DFT results

Within PW91, orthorhombic CoFe(001) (Cmme) (7.9-Å-thick slab) is found to have a DOS within ~0.2 eV of E_F of 1.304 states/eV per atom, a spin polarization around the Fermi energy of -70.78 % and a maximum site-projected spin moment of 2.583 μ_B.